Calculated properties

[LDA] fluorite-type AuIn2, lithium dopant on a gold site (Li(Au)), 1 in 8: average DOS within approximately ±0.4 eV of the Fermi level = 0.314 states/eV per atom